DFT results

Si-O bond breaking by H2O, with assistance from H3PO4, in the water-solvated SiF3-OSi(OSiH3)3 cluster model of SiO2, extra explicit waters: 3, etchant: 1 M, mechanism: associative, path: alternative to the lowest found | ωB97M-V/C-PCM//B3LYP-D4 (remark: this method missed its lab check; rough, as a constrained structure stands in for a saddle) | maximum Gibbs energy rise from the reactants or any minimum to a later transition state at 25 °C: 57.3 kJ mol⁻¹
the aqueous cleavage of the Ga-N bond of Ga(NH2)2(NH3)-NHGa(NH2)2(NH3) (a cluster model of GaN) by H3PO4, 3 further explicit waters, etchant at 1 mol/L, a path on which the metal first binds the new group | PBE0-D3(BJ)/SMD//B3LYP-D4 (remark: this method missed its lab check; the metal has fewer neighbors than in many solids, so may react far more easily than its film; the metal may hold too few waters; ωB97M-V's barriers on metals are below measured ones; forms with a further bridge, which can be much lower, were left out) | maximum Gibbs energy rise from the reactants or any minimum to a later transition state at 25 °C: 39.3 kJ mol⁻¹ | log10 k (Eyring, per bond, k in s⁻¹, 25 °C, 1 M etchant): 5.9